[HSE06 hybrid DFT] TaAl (space group P2_1/m, #11): mean density of states in a window of roughly ±0.2 eV centred on E_F = 0.346 states/eV per atom, average Fermi velocity = 5.451 10⁵ m/s
[r2SCAN meta-GGA] InGaPSb (space group P3m1, #156): mean density of states in a window of roughly ±0.2 eV centred on E_F = 0.111 states/eV per atom
[DFT-LDA] TaTi2SiC4 (space group P3m1, #156): mean density of states in a window of roughly ±0.2 eV centred on E_F = 0.301 states/eV per atom
[DFT-LDA] VPd2Pt (space group P4/mmm), -0.8% biaxial strain in the (100) plane: mean density of states in a window of roughly ±0.2 eV centred on E_F = 1.129 states/eV per atom, average Fermi velocity = 2.217 10⁵ m/s, spin polarization ratio near the Fermi energy = 84.98 %, maximum local spin moment = 1.190 μ_B